Simulation summary

We ran PBEsol on Ga4Al3PAs6 (R3m) (+3% uniaxial strain along [0001]) and found that its lowest optical phonon at the zone centre (negative if imaginary) is 35.92 cm⁻¹.
We ran HSE06 on Au4AgIn (C2/m) and found that its lowest optical phonon at the zone centre (negative if imaginary) is 40.96 cm⁻¹.
When LiZrRhSn (F-43m) is calculated with BEEF-vdW, the lowest optical phonon at the zone centre (negative if imaginary) is 164.7 cm⁻¹.
We ran r2SCAN on FrLi3S2 (P-3m1) (+2% biaxial strain in the (10-10) plane) and found that its lowest optical phonon at the zone centre (negative if imaginary) is -49.81 cm⁻¹, its mean electronic relative permittivity is 2.736 and its long-wavelength refractive index (mean over directions) is 1.654.
We ran PBEsol on GaAl2BAs4 (P3m1) and found that its lowest optical phonon at the zone centre (negative if imaginary) is 52.42 cm⁻¹.
We ran r2SCAN on MgZn2S3 (Cmc2_1) and found that its lowest optical phonon at the zone centre (negative if imaginary) is 64.96 cm⁻¹, its mean lattice thermal conductivity at 300 K is 15.08 W/(m K) and its mean lattice thermal conductivity at 300 K with a single isotope of each element is 15.64 W/(m K).
We ran PET-MAD-S 1.6 (machine-learned potential) on Si6GeCSn4 (C2) (+1.2% biaxial strain in the (001) plane) and found that its lowest optical phonon at the zone centre (negative if imaginary) is 79.99 cm⁻¹.
When Li4CuNBrCl (Imm2) is calculated with PBEsol, the lowest optical phonon at the zone centre (negative if imaginary) is 88.15 cm⁻¹.
When CuInSSe (I2_12_12_1) is calculated with PBEsol, the lowest optical phonon at the zone centre (negative if imaginary) is 61.76 cm⁻¹, the mean lattice thermal conductivity at 300 K is 7.789 W/(m K) and the mean lattice thermal conductivity at 300 K with a single isotope of each element is 7.849 W/(m K).
We ran r2SCAN on MgSnAs2 (Pna2_1) (on the lattice of MgGeAs2) and found that its lowest optical phonon at the zone centre (negative if imaginary) is 32.62 cm⁻¹.
We ran r2SCAN on MgZnSn2As4 (I-4) (+2% biaxial strain in the (100) plane, other dimensions held) and found that its lowest optical phonon at the zone centre (negative if imaginary) is 68.75 cm⁻¹.
We ran r2SCAN on Pd4S (P-42_1c) (+2.4% uniaxial strain along [100]) and found that its lowest optical phonon at the zone centre (negative if imaginary) is 55.70 cm⁻¹.